With DD-PBE0 on HSE06 geometries, we obtain for Mg_Si in diamond cubic Si (charge -1, spin 1/2, about C3v symmetry, nucleus: Si with 4 Si at 2.35 to 2.36 Å, 3.65 Å from the atom with the most spin, mean of 3 alike) a local spin population from Voronoi analysis of 0.035 electrons.